Computed values

Calculations on Ag2MnSiS4 [I-4] with HSE06, on the structure from r²SCAN yield an optical dielectric constant of 5.36.